First-principles data

[r2SCAN+SOC] MoIr (P4/mmm, #123), (110)-oriented surface, 3.9 Å thick film: work function = 4.58 eV
[HISS] RuIr8, (110)-oriented film, ~12 Å thick ({100} of the parent cubic lattice), outermost Ir replaced by Au: work function = 5.10 eV
[HSE06] HfPTe (Immm, #71), (100)-oriented surface, 10.8 Å thick film: calculated band gap = 0.30 eV
[LAK] Mn4RhAu3Sb4 (P-43m): volume = 22.3 Å³ per atom
[LDA] ScAg8Zn2 (C2/m, #12), (110)-oriented surface, 11.9 Å thick film (remark: doubtful: it includes the strain energy of another functional's geometry): surface energy = 1.72 J/m²
[LDA] InTaO4 (Pnc2, #30), neutral tantalum antisite on the indium site, 24-atom host supercell (remark: doubtful): net spin moment of the cell = 0.447 μB, largest spin moment on one atom = 0.190 μB
[LAK] GaBN2 (P3m1, #156): volume = 8.9 Å³ per atom
[r²SCAN] MgCd4S3Te2 (I-4m2, #119): formation energy = -0.79 eV per atom
[rMS-RPBEl] NaLiBe2As2 (P-3m1, #164), neutral missing sodium atom, 54-atom supercell, referenced to the pure elements (remark: doubtful: it includes the strain energy of another functional's geometry): formation energy = 1.94 eV
[GGA-PBEsol] TaPd5 (P2/m, #10): density of states within about 0.4 eV of the Fermi level = 0.538 states/eV per atom
[r²SCAN] MgAu8Ga2 (P-1, #2), neutral missing gold atom (site 1 of 4), 33-atom host supercell: mean outward shift of the defect site's first shell of neighbours = -0.093 Å, largest shift of a host atom = 0.175 Å
[HSE06] RhGa3 (P42/mnm, #136), (100)-oriented surface, 16.2 Å thick film: calculated band gap = 0.00 eV
[v2-sregTM] Ca4MgIn3 (R-3m, #166): density of states within about 0.4 eV of the Fermi level = 0.505 states/eV per atom
[r2SCAN+rVV10] Ni4CuSe8 (F-43m, #216), (001)-oriented surface, 4.9 Å thick film: surface energy = 0.48 J/m²
[GGA-PBEsol] ScMnSi, (100)-oriented film, thickness: approx. 8 Å, indexing: ordered cell, substitution: V for outermost Mn: work function = 4.00 eV
[r²SCAN] PtNi5 (P-3m1, #164): volume = 11.7 Å³ per atom
[r2SCAN+D3(BJ)] TaMo3S6Se2 (P-6m2, #187), sulfur-site arsenic (site 3 of 3), 1 out of 18: lattice constant a = 3.249 Å, lattice constant c = 24.79 Å, mean distance from the doped site to its 3 nearest neighbours = 2.536 Å, change in volume per atom = -0.008 %
[HSE12] Al2S3 (C2/m), (100) surface, 7.4 Å film: calculated band gap = 3.01 eV [expt.: bulk Al2S3 (P61): band gap = 4.1 eV]
[HISS] MgCd4S3Se2 (P1, #1), neutral magnesium antisite on the cadmium site (next to 3 S and 1 Se), 30-atom host supercell: calculated widest gap near the Fermi level = 2.249 eV, calculated gap between filled and empty levels = 2.249 eV
[r²SCAN] La3Pd2Ag (R-3c, #167), (11-20)-oriented surface, 11.5 Å thick film: mean distance to the nearest neighbour = 2.850 Å, distance between the film's outermost nuclei = 10.24 Å, shortest distance between two atoms = 2.743 Å
[mBEEF] WIrRh (P21/m, #11), (010)-oriented surface, 4.3 Å thick film: calculated band gap = 0.00 eV
[HSE12s] CaZnAs (C2/m, #12), (010)-oriented surface, 4.2 Å thick film: calculated smallest direct gap = 1.073 eV
[r²SCAN] Zr3GeO8 (I-42m, #121), zirconium-site palladium (4-fold site), 1 out of 12: substitution energy = 11.21 eV
[r2SCAN+D3(BJ)] Sn3S4Se2 (C2/m, #12), 2D sheet, 2 ML: calculated band gap = 1.26 eV